DFT results

crystal  symmetry  case  theory  remark  ΔE<sub>f</sub> [eV per atom]
RuPt4NiAl4  Amm2  -  r2SCAN  -  -0.64
Sm2O2Se  P-3m1  -  SevenNet-l3i5 (machine-learned potential)  -  -3.06
Ti<sub>3</sub>CoS<sub>6</sub>  R3, no. 146  45% unlike-species pairs, R3 ordering  r2SCAN  -  -1.37
Pb<sub>2</sub>AlNbO<sub>6</sub>  Fm-3m, no. 225  -  LDA  -  -2.49
Hf<sub>2</sub>CS MAX phase  -  -  OFR2  -  -1.51
MgMn<sub>2</sub>SeTe<sub>2</sub>  Immm, no. 71  -  WC  not the ground state; doubtful: it includes the strain energy of another functional's geometry  -0.36
Ba3FeNb2O9  P-3m1  -  PBEsol  -  -2.77
MnPtCo<sub>4</sub>  Cmmm, no. 65  -  AM05  doubtful: it includes the strain energy of another functional's geometry  -0.01
SrAg<sub>2</sub>GeO<sub>4</sub>  I222, no. 23  -  mBEEF  -  -1.60
CuAl<sub>2</sub>PS<sub>2</sub>  I-4m2, no. 119  -  PET-MAD-S 1.6+D3(BJ) (machine-learned potential)  -  -0.91
K<sub>2</sub>PdCd<sub>2</sub>Cl<sub>8</sub>  C2/m, no. 12  -  LDA  doubtful: it includes the strain energy of another functional's geometry  -1.50
Hf<sub>3</sub>Zr<sub>2</sub>In<sub>3</sub>  Immm, no. 71  -  SOGGA  doubtful: it includes the strain energy of another functional's geometry  -0.25
Ir<sub>5</sub>InAl<sub>4</sub>  P4/mmm, no. 123  -  RPA@r²SCAN  -  -0.83
OF2  Pnma  -  LDA  doubtful: it includes the strain energy of another functional's geometry  -0.15
AlGeTaO6  P42nm  -  OFR2  -  -2.55
ScGe<sub>3</sub>S<sub>6</sub>H<sub>3</sub>  R3m, no. 160  -  PBEsol  -  -0.23
Sc<sub>4</sub>RhPt<sub>2</sub>Pd  R-3m, no. 166  -  PBEsol  -  -1.08
Ta<sub>4</sub>V<sub>3</sub>W  P4/mmm, no. 123  -  PBEsol  -  0.00
CoZnCsH6  P312  -  PBEsol  -  -0.16
CaCu2Al  R-3m  -  OFR2  -  -0.26
RbIrS<sub>2</sub>  P-3m1, no. 164  -  MACE-MPA-0+D3(BJ) (machine-learned potential)  -  -0.76
RbPtO6I  P312  -  TM  -  -0.85
NaAlSSe  R3m  -  PBEsol  -  -1.10
Co3Pb2Al  I4/mmm  -  PET-OMat-S (machine-learned potential)  -  0.32
Zr<sub>2</sub>MoGa<sub>2</sub>  P4/mbm, no. 127  -  r2SCAN  -  -0.52
Mg<sub>5</sub>Hg<sub>2</sub>Se<sub>7</sub>  R3m, no. 160  -  PET-OMat-S (machine-learned potential)  -  -0.94
Sc2Rh4SnGe  P4/nmm  -  r²SCAN+rVV10  -  -0.95
Cd<sub>2</sub>Zn<sub>5</sub>S<sub>7</sub>  R3m, no. 160  -  HSE06  doubtful: it includes the strain energy of another functional's geometry  -0.86
LuGeTeO<sub>6</sub>  P312, no. 149  -  WC  doubtful: it includes the strain energy of another functional's geometry  -1.93
Ca<sub>2</sub>Ag<sub>2</sub>CuNi<sub>7</sub>  Pm, no. 6  -  optB86b-vdW  doubtful: it includes the strain energy of another functional's geometry  -0.10
InGa6N7  R3m  -  MACE-MPA-0 (machine-learned potential)  -  -0.41
NiW8  I4/mmm  -  PBEsol  -  0.14